First-principles data

crystal; space group; system; functional; remark; result
magnesium- and tantalum-codoped wurtzite AlN, with 25% and 12.5% of cation sites occupied, respectively; -; (0001) film, biaxial strain ε = +1%, one quasi-random cation arrangement in an Al30Mg12Ta6N48 cell; DFT-PBEsol; the same calculation in HSE06 missed its lab check; theoretical band-gap energy (counting any defect levels) 1.67 eV
clean (110) surface of RuAl; -; "surface Al atom (bonded to 6 Ru and 4 Al, and to C of the adsorbate; level with the adsorbate-free surface's top heavy atom) beside intact adsorbed CH3, 1.00 nm⁻² coverage"; r2SCAN on r2SCAN+rVV10 geometries; -; "Al Bader charge (ground state) 1.90 e; q_Bader(Al) with the core hole (hole charge included) 0.56 e"
InGaZnO4 (IGZO); P2/m; vacant oxygen site, Ga and Zn ordered in rows, charge +2, on the O site with 1 Ga at 1.94 Å and 3 In at 2.21 to 2.23 Å, atom: In with 5 O at 2.10 to 2.21 Å, 2.4 Å from the defect; DFT (r2SCAN); -; "net Bader charge on In in the ground state 1.87 e; shift in the QTAIM atomic charge of In from its value in the defect-free crystal -0.07 e"
fluorinated wurtzite ZnO(10-10), with 11.9 F per nm²; -; reaction Zn* + THF(g) → Zn(THF)* at a top Zn atom (originally bonded to 4 F and 1 O), 1.34 nm² cell; r2SCAN+rVV10; "not checked against measurements; the surface is metastable, as it has a lower form"; reaction energy for uptake of the ligand -1.12 eV
CH3CH adsorbed on the Ir(211) surface; -; -; rev-vdW-DF2; -; "net atoms-in-molecules (AIM) charge of the adsorbate -0.15 e; work function change upon adsorption at one adsorbate per 1.09 nm² -0.37 eV; highest harmonic wavenumber of the adsorbate 3012 cm-1"
adsorbate-free MgO(100); -; reaction MoO2Cl2 → MoO2Cl* + Cl* (dissociative adsorption), surface cell area 1.41 nm²; rev-vdW-DF2//r2SCAN+rVV10; not checked against measurements; adsorption energy before reaction, E(adsorbed) − E(separated) -1.48 eV
Ti(C2H5)Cl3(ads) → Ti(C2H4)Cl3(ads) + H(ads) on Al-terminated Al3Ti(110); -; -; r2SCAN+rVV10//rev-vdW-DF2; this method puts whole depositions too far uphill; reaction energy with each species adsorbed separately 0.38 eV
Sm-doped polar orthorhombic Hf0.5Zr0.5O2 (Pca2₁) with Sm on 6.25% of cation sites and charge-compensating vacancies on 1.56% of O sites; -; unstressed, one Hf15Zr15Sm2O63 SQS, +P to −P along the lowest unconstrained path located, 32 f.u. switched; r2SCAN+rVV10; 4f levels left out; "transition-state cell volume normalised by the number of cation sites 34.02 Å³; theoretical band-gap energy (at the transition state) 4.18 eV"
the gas-phase ligand exchange GeH4 + Al(CH3)3 → GeH3CH3 + AlH(CH3)2; -; -; ωB97M-V//ωB97X-D3(BJ); -; "transmission coefficient κ (Eckart tunneling, highest TS, 100 °C) 1.1; transmission coefficient κ (Eckart tunneling, highest TS, 200 °C) 1.1; transmission coefficient κ (Eckart tunneling, highest TS, 300 °C) 1; transmission coefficient κ (Eckart tunneling, highest TS, 400 °C) 1"
gas-phase reaction Al(CH3CH(CH2)CH3)2I → AlH(CH3CH(CH2)CH3)I + CH3C(CH2)CH3; -; -; r2SCAN+rVV10//PBE0-D3(BJ); the same calculation in ωB97M-V missed its lab check; ΔrH(298 K) 114.1 kJ/mol
gaseous InH(OEt)⁻; -; singlet, anion of: ethoxohydridoindium; ωB97X-D3(BJ); -; "Hirshfeld charge of the indium atom -0.15 e; Hirshfeld charge of the lone H atom attached to the central In atom -0.28 e; ethoxide ligand charge (Hirshfeld) -0.57 e"
amorphous SiO2 with 4.1 OH per nm²; -; "surface O atom (bonded to Si, and to Al of the adsorbate; 0.2 Å below the adsorbate-free surface's top heavy atom) beside reacted AlMe2(OiPr) (split into C4H10AlO (on O) and CH3 (on Si)), coverage 0.69 per nm²"; HSE06 ΔSCF on r2SCAN+rVV10 geometries; "its lab check passed, but had no case like this; one small patch, and a learned potential made the glass; the surface is metastable, as it has a lower form; other products may be lower"; "O 1s binding energy (referenced to the vacuum level of the adsorbate-free surface, calibrated to one measured line) 537.51 eV; ΔBE(O 1s) vs. the substrate peak -0.66 eV"
an isolated pair of neutral Na and Zr atoms; -; lowest electronic state found, classical scattering by the repulsive part of the potential, by centre-of-mass energy; scalar-relativistic r2SCAN; not checked against measurements; "momentum-transfer cross section at 100 eV 3.46 Å²; momentum-transfer cross section at 300 eV 1.90 Å²; momentum-transfer cross section at 1000 eV 0.946 Å²; momentum-transfer cross section at 3000 eV 0.435 Å²"
the gas-phase ion-pair formation e⁻ + Cu(hfac) → Cu⁺ + hfac⁻ + e⁻; -; hfac: hexafluoroacetylacetonato; r2SCAN-D4//ωB97X-D3(BJ); not checked against measurements; thermochemical onset at 0 K 8.07 eV
bare Mo(110) surface; -; "reaction Ru(tmm)(CO)3 → C7H5O3Ru* + H* (by C-H scission; Ru(tmm)(CO)3 = tricarbonyl(trimethylenemethane)ruthenium) at a full inhibitor layer of pyridine (bound by pyridine → C5H4N* + ½ H2; 4.6 per nm²), in-plane cell area 1.54 nm², pressure of the gas 10 Pa"; transition-state theory on rev-vdW-DF2//r2SCAN+rVV10; "not checked against measurements; assumes that the H is carried off; with estimated vibrations"; "log10 of net reaction events per site per second at 150 °C, disregarding competing reactions -25.0; log10 of net reaction events per site per second at 250 °C, disregarding competing reactions -20.8; log10 of net reaction events per site per second at 350 °C, disregarding competing reactions -17.9"
Rh(111) surface with adsorbed Rh(cyclo[CCHCHCHCH])(C2H4)2; -; -; RPBE//rev-vdW-DF2; the same calculation in rev-vdW-DF2 missed its lab check; formation energy relative to Rh(s), CH4(g) and H2(g) 11.08 eV
bare Cu(111) surface; -; "reaction HfCp(NMe2)3 → Hf(C5H5)(NMe2)2* + NMe2* (HfCp(NMe2)3 = (cyclopentadienyl)tris(dimethylamido)hafnium) at a full inhibitor layer of acetylacetone (enol) (bound by Hacac → C5H7O2* + ½ H2; 2.7 per nm²), in-plane cell area 1.48 nm², pressure of the gas 10 Pa"; transition-state theory on rev-vdW-DF2//r2SCAN+rVV10; "not checked against measurements; a structure isn't fully relaxed; from a constrained structure, not a true saddle; the inhibitors move aside, over an unknown barrier; with estimated vibrations"; common logarithm of the forward reaction rate coefficient (per second, from the adsorbed state) at 250 °C -12.6
ZrPtGa; P-62m; at the r2SCAN equilibrium geometry; r2SCAN + spin-orbit coupling; -; "areal ballistic conductance for transport normal to the (0001) plane 0.528 ×10¹⁵ S/m²; areal ballistic conductance for transport normal to the (10-10) plane 0.0557 ×10¹⁵ S/m²; areal ballistic conductance for transport normal to the (11-20) plane 0.0555 ×10¹⁵ S/m²; areal ballistic conductance for transport normal to the (10-11) plane 0.456 ×10¹⁵ S/m²"
Si on Mo's site in a stack of monoclinic HfO2(010) between Mo(110) electrodes with 5.6 more O per nm²; -; electrode plane in contact with the oxide, interface 1, first shell of 9 Mo + 2 O, defect coverage 9.4×10¹³ cm⁻²; DFT (r2SCAN); "one site in one model; includes another atom's leaving its site; another form of the defect shifts it differently; includes a wider rearrangement of the stack; only its sign was checked against measurements"; change in n-type Schottky barrier height, ΔSBH_n (positive with rising EWF) 0.00 eV
anatase TiO2 with 1 Be for Ti and 2 Sb for Ti in 8 formula units; -; lowest arrangement found, stress-free; HSE06 on r2SCAN+rVV10 geometries; "the same calculation in r2SCAN+rVV10 missed its lab check; the rutile cell is partly reconstructed; these methods wrongly put other TiO2 phases below rutile"; relative phase energy E − E(rutile) 48.3 meV per formula unit
bare Mo(110) versus amorphous Si3N4 with 4.3 F and 4.3 NH per nm²; -; initial uptake of MoCl5 with no inhibitor, precursor at 10 Pa; transition-state theory on optB88-vdW//r2SCAN+rVV10 (no better than guessing on published processes); "r2SCAN+rVV10 missed its lab check on sticking probabilities; first steps on ideal surfaces, not a film's selectivity; one patch of a glass that a learned potential made; the limits are for a further step that takes 1 s or no time; the slab has a lower form; this approach missed its lab check on selectivity; uptake on Mo(110) may be too high"; "lower limit of log10 of the uptake rate on Mo(110) over that on fluorinated Si3N4 (250 °C) 0.2; lower limit of log10 of the uptake rate on Mo(110) over that on fluorinated Si3N4 (400 °C) 0.8; lower limit of log10 of the uptake rate on Mo(110) over that on fluorinated Si3N4 (550 °C) 1.4; upper limit of log10 of the uptake rate on Mo(110) over that on fluorinated Si3N4 (250 °C) 3.1; upper limit of log10 of the uptake rate on Mo(110) over that on fluorinated Si3N4 (400 °C) 3.4; upper limit of log10 of the uptake rate on Mo(110) over that on fluorinated Si3N4 (550 °C) 3.5"
β-silicon nitride; -; phosphorus dopant on a silicon site adjacent to interstitial hydrogen, μ_tot(q = +2) = 0 μB, μ_tot(q = +1) = 1 μB, q = +1 in a metastable atomic configuration; DFT (r2SCAN); "one charge is never the lowest (negative U); the pair isn't bound at some charges; such energies were too low in their lab check"; "vertical optical ionization energy, electron to the conduction band, initial charge state +1 3.41 eV; vertical emission energy for radiative capture of a hole by the defect in charge state +1 1.58 eV"
gas-phase reaction Si(CH3)3(OCH(CH2N(CH3)2)(CH3)) → CH3N(CH3)CH2C(CH3)O + SiH(CH3)3; -; -; PBE0-D3(BJ); the same calculation in ωB97M-V missed its lab check on main-group barriers; "activation enthalpy ΔH‡ at 298 K, one step 277.8 kJ/mol; transition-state entropy relative to reactants at 298 K and 1 bar, one step -12 J/(mol K)"
tetragonal (P42/nmc) ZrO2 with Gd on 6.25% of the cation sites and compensating vacancies on 1.56% of the O sites; -; clamped to the polar phase's (111) plane at +3% biaxial strain, in its own lowest orientation, one quasi-random Zr30Gd2O63 cell; r2SCAN+rVV10; the tetragonal cell is distorted, and is tetragonal only on average; "mean Born effective charge on Gd atoms 4.07 e; mean Born effective charge on Zr atoms 5.33 e; mean Born effective charge on O atoms -2.66 e"
second transition state for Zr–O bond cleavage in ZrF3-OZr(OH)3 (ZrO2 cluster model) by HCl in aqueous solution; -; "3 further explicit waters, etchant at 1 mol/L, its parts already together, a path on which the metal first binds the new group; at this point: Zr-O breaks"; ωB97M-V/SMD//B3LYP-D4; -; "WBI of the Zr–O bond to the leaving group 0.06; IAO atomic charge at the Zr centre 1.82 e; IAO atomic charge on the departing O atom -0.84 e"
monoclinic hafnium oxide; P21/c; barium dopant on a hafnium site adjacent to interstitial hydrogen, charge -3, C1 symmetry, local vibrational mode: the 3rd highest of 3; PBEsol at r2SCAN's lattice; may depend on the cell's size and k-points; harmonic wavenumber 925 cm-1
CH3CH2CHC(ads) → CH3CHCHC(ads) + H(ads) on Si-terminated NbSi2(10-12); -; -; RPBE//rev-vdW-DF2; not checked against measurements; reaction energy with each species adsorbed separately -0.09 eV
rock salt Ga0.75Sc0.25N with O on 12.5% of the anion sites and compensating vacancies on 4.17% of the cation sites; -; stress-free, one quasi-random Ga34Sc12N42O6 cell; r2SCAN+rVV10; this method missed its lab check; relative energy with respect to the wurtzite phase 382.3 meV per formula unit
isolated neutral Si–Kr diatomic system; -; pair energy minus the sum of the isolated-atom energies, lowest state found; scalar-relativistic LDA; not checked against measurements; "interaction energy at a separation of 1.1 Å 71.19 eV; interaction energy at a separation of 1.2 Å 48.40 eV; interaction energy at a separation of 1.3 Å 32.57 eV; interaction energy at a separation of 1.4 Å 21.76 eV; interaction energy at a separation of 1.5 Å 14.46 eV; interaction energy at a separation of 1.6 Å 9.552 eV"
defect complex of an oxygen vacancy and an added nitrogen atom near the a-SiO2/a-InGaZnO4 heterointerface; -; at a depth of 6.4 Å in amorphous InGaZnO4 from interface 1; DFT (r2SCAN); "one site in one model; one charge is only metastable; the glass itself may hold the carrier; includes a wider rearrangement of the stack; an unsure charge correction; the same calculation in HSE06 missed its lab check"; ε(+4/+3) − E_VBM, a-InGaZnO4 1.56 eV
single Bi atom on freestanding monolayer h-BN with a tetravacancy (one N and its three nearest neighbours missing); -; in its adsorbed configuration; r2SCAN+rVV10; this method missed its lab check; perpendicular distance from the mid-plane of the sheet 0.75 Å
isolated neutral Mo–In diatomic system; -; pair energy minus the sum of the isolated-atom energies, lowest state found; scalar-relativistic MP2; not checked against measurements; "interaction energy at a separation of 1.5 Å 30.67 eV; interaction energy at a separation of 1.8 Å 9.083 eV; interaction energy at a separation of 2 Å 3.652 eV; interaction energy at a separation of 2.2 Å 1.089 eV; interaction energy at a separation of 2.4 Å -0.092 eV; interaction energy at a separation of 2.6 Å -0.733 eV"